[harmonic transition-state theory on r2SCAN+rVV10//rev-vdW-DF2] CH3CH(CH3)NC(CH3)NC(CH2)CH3* → CH3CH(CH3)NC(CH3)NC(CH)CH3* + H* on Al/Ni-terminated NiAl(110) (remark: the same calculation in rev-vdW-DF2 missed its lab check on barriers): log10 of the forward rate constant in s⁻¹ (200 °C) = 6.8, log10 of the forward rate constant in s⁻¹ (300 °C) = 8.0, log10 of the forward rate constant in s⁻¹ (400 °C) = 8.9, log10 of the backward rate constant in s⁻¹ (300 °C, per site at unit coverages) = 5.0
[PBEsol] 5-atom Cu cluster on bare β-Mo2N(001), lowest-energy 3D or upright configuration: shortest Cu-Cu distance within the cluster = 2.31 Å, shortest distance to a surface N atom = 1.91 Å, net Bader charge on the cluster = -0.48 e, net Hirshfeld spin moment on the cluster = 0.0 μB, adhesion energy against the free cluster frozen in this shape (positive if bound) = 9.31 eV
[r2SCAN] amorphous 5:1:3 indium-gallium-zinc oxide, In atom (bonded to 5 O; 3.11 Å from the defect) at interstitial H (charge -1; as a hydroxyl; nearest metals Zn at 2.6 Å, In at 2.8 Å, In at 2.9 Å, In at 3.1 Å and In at 3.1 Å) (remark: such values missed their lab check, which had only other elements; a learned potential made the glass; metals trap two of the electrons, and in HSE06 such forms are almost never as stable as charge +1; includes a lasting rearrangement of the glass): quadrupole coupling C_Q of ¹¹⁵In = 382 MHz, field-gradient asymmetry η = 0.69
[r2SCAN+rVV10] anatase TiO2/HfO2 (001) superlattice, 3 and 1 cation planes in turn, stress-free, space group C2, the ideal anatase cell's axes a ≤ b (remark: this method missed its lab check; functionals disagree on whether it's polar; the cell is polar, so this may be a frozen ferroelectric's response; its symmetry isn't settled): soft-mode frequency along a = 103 cm-1, soft-mode frequency along b = 103 cm-1, soft-mode frequency along c = 103 cm-1, soft-mode share of the ionic permittivity along a = 0.11, soft-mode share of the ionic permittivity along b = 0.11, soft-mode share of the ionic permittivity along c = 0.12